Task: estimate the HSE06+D3 result for a two-dimensional crystal of ordered In0.5Al0.5Cl3 in C2, monoclinic (number of layers: 1).
Answer: theoretical Eg 5.5 eV

Task: estimate the r2SCAN+rVV10 result for Na on the vanadium site in zircon O4ScV (sublattice concentration 1/8).
Answer: net spin magnetisation per cell 4 μ_B and highest spin moment of any atom 0.732 μ_B

Task: estimate the PBEsol result for the (010) surface plane of HgI4SnTl2 in C2/m, monoclinic (thickness t = 9.3 Å).
Answer: conduction band minimum below the vacuum level 3.6 eV

Task: estimate the PBEsol result for C3CrMoW in Amm2, orthorhombic (remark: doubtful: it relaxed to a cell whose proportions differ from the given one's by over 8%).
Answer: compression modulus 374 GPa

Q: What does PBEsol give for a (11-20)-cut slab of LaSi3Ta (approximately 9 Å thick, indexed in the ordered unit cell, with Ga on the outermost Si sites)?
A: The mean distance to the closest neighbouring atom is 2.630 angstrom, the thickness between the outermost atoms is 9.018 angstrom and the separation between a replacement atom and the closest atom in the rest of the thin film is 2.580 angstrom.

Task: estimate the HLE17 result for C4Nb2TaV in R-3m, rhombohedral.
Answer: near-Fermi-level density of states (DOS, window half-width ≈ 0.4 eV) 0.487 states/eV per atom

Task: estimate the SCAN+rVV10 result for F substituting for C in CV2 in P-3m1 (1 in 9).
Answer: near-Fermi-level density of states (DOS, window half-width ≈ 0.4 eV) 0.617 states/eV per atom

Task: estimate the PBEsol result for Pb on the Ga site (6-fold site) in Cu2Ga9Y3 in C2/m, monoclinic (sublattice concentration 1/18).
Answer: substitution energy E_sub 1.1 eV

Task: estimate the optB88-vdW result for a neutral vacant Al site (18-fold site) in AlCCrZr in P-6m2, hexagonal (pure-element reservoirs, 32-atom supercell) (remark: doubtful: it includes the strain energy of another functional's geometry).
Answer: formation energy E_f 2.3 eV

Q: What does PBEsol give for a neutral Y-on-Ga antisite in Ga2OY4 in I4/mmm, tetragonal (supercell size: 35 atoms)?
A: The near-Fermi-level density of states (DOS, window half-width ≈ 0.4 eV) is 0.657 states/eV per atom.

Q: What does HSE12s give for Sn on the Ge site in GeTi2 in I4/mmm, tetragonal (sublattice concentration 1/10)?
A: The near-Fermi-level density of states (DOS, window half-width ≈ 0.4 eV) is 0.791 states/eV per atom.

Task: estimate the r2SCAN result for N on the O site (next to 2 Ru) in Ba2O6RuTi in P4/mmm, tetragonal (sublattice concentration 1/18).
Answer: near-Fermi-level density of states (DOS, window half-width ≈ 0.4 eV) 0.268 states/eV per atom

Task: estimate the mBEEF result for C2MoSc in P63/mmc, hexagonal.
Answer: near-Fermi-level density of states (DOS, window half-width ≈ 0.2 eV) 0.616 states/eV per atom

Q: What does r2SCAN+D3(BJ) give for N4Ta3V in P-6m2, hexagonal (remark: doubtful: it includes the strain energy of another functional's geometry)?
A: The formation energy from the elements is -1.4 eV/atom.

Q: What does PBEsol give for the (110) surface plane of Mn2Zn5 in C2/c, monoclinic (thickness t = 8.6 Å) (remark: not the ground state)?
A: The near-Fermi-level density of states (DOS, window half-width ≈ 0.2 eV) is 0.617 states/eV per atom and the highest spin moment of any atom is 3.190 μ_B.

Q: What does HSE06 give for Ge3Ti5 in P-31m, trigonal?
A: The near-Fermi-level density of states (DOS, window half-width ≈ 0.4 eV) is 0.429 states/eV per atom.